Simulation summary

[r²SCAN] orthorhombic Sr2CaAlO4F in Fmmm: calculated density = 4.48 g/cm^3, ΔE vs. competing phases = 15 meV per atom, cohesive energy (E_coh) = 5.77 eV/atom
[r²SCAN+rVV10] monoclinic CuIn2AsTe2 in Cc, temperature: 300: lattice thermal conductivity along [001] at room temperature obtained by solving the BTE with r2SCAN force constants = 6.86 W/m·K
[Boltzmann equation in PBEsol] tetragonal Cd4BeTe5 in I-4, temperature: 300: average lattice thermal conductivity at room temperature from the Boltzmann transport equation (PBEsol) = 3.90 W/m·K, lattice thermal conductivity along the least conductive direction at room temperature (BTE, PBEsol) = 3.55 W/m·K, lattice thermal conductivity anisotropy κ_max/κ_min at room temperature (PBEsol, BTE) = 1.15, phonon ⟨Γ/ω⟩ at room temperature (PBEsol, BTE) = 1.46 %, interband tunnelling share of κ_lat at room temperature (Boltzmann equation, PBEsol functional) = 2.21 %
[r²SCAN+rVV10] titanite (CaTiSiO5) in C2/c: total magnetic moment per atom = 0.0 μB/atom
[r²SCAN+U] MnSn2O6 in Pbcn: atomic volume = 11 Å3/atom
[r²SCAN] orthorhombic Hf3AlO (131) in Cmcm: surface energy per unit area = 1.9 J m⁻²
[PBE0] orthorhombic BaO3 in Aea2: formation energy from the elements = -1.4 eV/atom
[r²SCAN] cubic PrRh3B in Pm-3m (remark: 4f moments left out; the magnetic order is undecided): total magnetic moment per atom = 0.1 μB/atom
[Boltzmann equation in r²SCAN+rVV10] monoclinic LaCuTeS in P2_1/c: coherence fraction κ_C/(κ_P + κ_C) at room temperature from r2SCAN BTE calculations = 6.78 %, κ_L,max/κ_L,min at room temperature (r2SCAN, BTE) = 1.59, smallest principal value of the lattice thermal conductivity tensor at room temperature from the Boltzmann transport equation with r²SCAN = 1.63 W/m·K, r2SCAN BTE mode-averaged phonon linewidth normalized by frequency at room temperature = 2.03 %, BTE-calculated mean phonon thermal conductivity κ_ph at room temperature using the r²SCAN functional = 2.04 W/m·K
[r²SCAN] tetragonal BaNb5O8 in P4/m: root-mean-square band velocity at E_F = 4.49 10⁵ m/s, unscreened plasma frequency along a = 2.10 eV, unscreened plasma frequency along b = 2.10 eV, ħω_p,c = 2.71 eV
[r²SCANh] stannite Cu2ZnSiTe4 in I-42m: atomic volume = 27 Å3/atom
[r²SCAN+rVV10] monoclinic HgCd2S3 in Cc: atomic volume = 25 Å3/atom
[r²SCAN+rVV10] BiInS2 in P21/m, anion: S: hydrolysis reaction energy ΔE for H2S generation = 0.03 eV per H₂O
[r²SCAN] tetragonal CuBe2GaTe4 in I-4: shear modulus G = 35 GPa, elastic modulus (E) = 87 GPa
[DD-r²SCANH with spin-orbit coupling] monoclinic InGa2Te3 in C2/m: calculated VBM–CBM gap = 1.7 eV
[r²SCAN+U] tetragonal LiMnVO4 in P4_122: site magnetic moment (max.) = 4.12 Bohr magnetons, magnetisation μ_0M = 0.00 T, energy by which FM order is favored over the best competing order = -14 meV per magnetic atom